Computed values

At the r²SCAN level, F<sub>O</sub>-Vac<sub>La</sub> in hexagonal lanthanum sesquioxide [P-3m1] (global-minimum configuration found for each charge state) (remark: not checked against measurements) shows a lowest principal value of the elastic dipole (positive if it expands the crystal) (charge -2, Fermi level at the valence band top) of 2.8 eV, a middle principal value of the elastic dipole (positive if it expands the crystal) (charge -2, Fermi level at the valence band top) of 7.6 eV and a highest principal value of the elastic dipole (positive if it expands the crystal) (charge -2, Fermi level at the valence band top) of 8.5 eV.

According to r²SCAN, Ge<sub>Si</sub>-H<sub>i</sub> in beta-trisilicon tetranitride (global-minimum configuration found for each charge state) (remark: not checked against measurements) has a lowest principal value of the elastic dipole (positive if it expands the crystal) (charge +1, Fermi level at the valence band top) of 8.4 eV, a middle principal value of the elastic dipole (positive if it expands the crystal) (charge +1, Fermi level at the valence band top) of 9.4 eV and a highest principal value of the elastic dipole (positive if it expands the crystal) (charge +1, Fermi level at the valence band top) of 10.9 eV.

According to r²SCAN, N<sub>C</sub>-O<sub>C</sub> in 4H-carborundum [P6<sub>3</sub>mc] (global-minimum configuration found for each charge state) (remark: not checked against measurements) has a lowest principal value of the elastic dipole (positive if it expands the crystal) (charge -1, Fermi level at the valence band top) of -2.9 eV, a middle principal value of the elastic dipole (positive if it expands the crystal) (charge -1, Fermi level at the valence band top) of 6.8 eV and a highest principal value of the elastic dipole (positive if it expands the crystal) (charge -1, Fermi level at the valence band top) of 17.5 eV.

According to GGA-PBEsol, Hf<sub>Ga</sub>-Vac<sub>Ga</sub> in wurtzite gallium mononitride (at the global minimum of its migration energy profile) (remark: a rival form or path lies close; not checked against measurements) has a lowest principal value of the elastic dipole (positive if it expands the crystal) (charge -2, Fermi level at the valence band top) of 3.5 eV, a middle principal value of the elastic dipole (positive if it expands the crystal) (charge -2, Fermi level at the valence band top) of 10.4 eV and a highest principal value of the elastic dipole (positive if it expands the crystal) (charge -2, Fermi level at the valence band top) of 11.5 eV.

According to DD-r²SCAN, Cu<sub>Ga</sub>-H<sub>i</sub> in cubic gallium monoarsenide (global-minimum configuration found for each charge state) has a lowest principal value of the elastic dipole (positive if it expands the crystal) (charge 0) of -1.9 eV, a middle principal value of the elastic dipole (positive if it expands the crystal) (charge 0) of 4.5 eV and a highest principal value of the elastic dipole (positive if it expands the crystal) (charge 0) of 5.1 eV.

According to HSE, Si<sub>Ga</sub>-O<sub>i</sub> in indium gallium zinc oxide [P2/m] (ordered-cation model, ground-state structure for each q) (remark: the pair may not be bound; the supercell may bias an open shell's anisotropy; not checked against measurements) has a lowest principal value of the elastic dipole (positive if it expands the crystal) (charge +2, Fermi level at the valence band top) of -0.5 eV, a middle principal value of the elastic dipole (positive if it expands the crystal) (charge +2, Fermi level at the valence band top) of 5.8 eV and a highest principal value of the elastic dipole (positive if it expands the crystal) (charge +2, Fermi level at the valence band top) of 21.4 eV.

At the HSE level, B<sub>Al</sub>-C<sub>N</sub> in wurtzite aluminium nitride (global-minimum configuration found for each charge state) (remark: not checked against measurements) shows a lowest principal value of the elastic dipole (positive if it expands the crystal) (charge -1, Fermi level at the valence band top) of -13.9 eV, a middle principal value of the elastic dipole (positive if it expands the crystal) (charge -1, Fermi level at the valence band top) of -4.6 eV and a highest principal value of the elastic dipole (positive if it expands the crystal) (charge -1, Fermi level at the valence band top) of -3.3 eV.

At the RPBE level, interstitial F in MnP-type NiSi [Pnma] (in the lowest form on its migration path) (remark: a rival form or path lies close; not checked against measurements) shows a lowest principal value of the elastic dipole (positive if it expands the crystal) of 12.3 eV, a middle principal value of the elastic dipole (positive if it expands the crystal) of 16.4 eV and a highest principal value of the elastic dipole (positive if it expands the crystal) of 21.4 eV.

According to HSE, Al<sub>Ga</sub>-Vac<sub>Ga</sub> in monoclinic gallium sesquioxide (at the global minimum of its migration energy profile) (remark: depends on the cell's size; a rival form or path lies close; not checked against measurements) has a lowest principal value of the elastic dipole (positive if it expands the crystal) (charge -3, Fermi level at the valence band top) of -10.5 eV, a middle principal value of the elastic dipole (positive if it expands the crystal) (charge -3, Fermi level at the valence band top) of 6.3 eV and a highest principal value of the elastic dipole (positive if it expands the crystal) (charge -3, Fermi level at the valence band top) of 6.6 eV.

At the r²SCAN level, Vac<sub>O</sub> in α-beryllium monoxide (global-minimum configuration found for each charge state) (remark: not checked against measurements) shows a lowest principal value of the elastic dipole (positive if it expands the crystal) (charge +1, Fermi level at the valence band top) of 0.4 eV, a middle principal value of the elastic dipole (positive if it expands the crystal) (charge +1, Fermi level at the valence band top) of 0.4 eV and a highest principal value of the elastic dipole (positive if it expands the crystal) (charge +1, Fermi level at the valence band top) of 6.4 eV.

According to HSEsol, In<sub>Sn</sub> in rutile tin(IV) oxide (global-minimum configuration found for each charge state) (remark: the supercell may bias an open shell's anisotropy; not checked against measurements) has a lowest principal value of the elastic dipole (positive if it expands the crystal) (charge +1, Fermi level at the valence band top) of -0.1 eV, a middle principal value of the elastic dipole (positive if it expands the crystal) (charge +1, Fermi level at the valence band top) of 10.2 eV and a highest principal value of the elastic dipole (positive if it expands the crystal) (charge +1, Fermi level at the valence band top) of 16.5 eV.

According to DD-r²SCAN, interstitial H next to interstitial H in CaF2 [Fm-3m] (in its lowest form at each charge) (remark: the pair may not be bound; not checked against measurements) has a lowest principal value of the elastic dipole (positive if it expands the crystal) (charge +2, Fermi level at the valence band top) of 4.4 eV, a middle principal value of the elastic dipole (positive if it expands the crystal) (charge +2, Fermi level at the valence band top) of 6.2 eV and a highest principal value of the elastic dipole (positive if it expands the crystal) (charge +2, Fermi level at the valence band top) of 17.4 eV.